Simulation summary

Compound, Space group, Theory, Remark, Mixing energy relative to LiTaO3 and LiNbO3 in the R3c structure [meV atom⁻¹]
Li2TaNbO6, R3, LDA, doubtful: it includes the strain energy of another functional's geometry, 2.042